First-principles data

r2SCAN+rVV10 predicts that RbLaSe2 (R-3m) has a net magnetization of 0.00 μB per atom.
r2SCAN+rVV10 gives TlInBr4Cl2 (C2) an average volume per atom of 30.3 Å3/atom.
RPBE harmonic vibrations gives platinum on rhenium on ruthenium (0001) at a temperature of 0 °C a stretching frequency ν(M–CO) at the on-top site of 448 1/cm.
In the lab, BiRhS (P213) shows a density of 9.88 g/cm³ (pyrite-type derivative, 298 K, X-ray density). r2SCAN+rVV10 predicts that BiRhS (P213) has a crystallographic density Dx of 9.79 g/cc, an E_compound − E_competing phases of -77 meV per atom and a cohesive energy (E_coh) of 4.34 eV/atom.
r2SCAN+rVV10 predicts that AsClF4 (Imm2) has a formation enthalpy of -1.92 eV/atom.
an estimate of Eu²⁺'s light (r2SCAN+U ΔSCF and a learned potential's force constants) gives SrBeF4 (P21/c) an estimated Eu(II) PL linewidth at room temperature of 269 meV.
r2SCAN+rVV10 predicts that ZrTiTe4 (P2/m) has a net magnetization of 0.00 μB per atom.
r2SCAN meta-GGA predicts that Ca2Ru2Sm (C2/m) has an average volume per atom of 26.2 Å3/atom.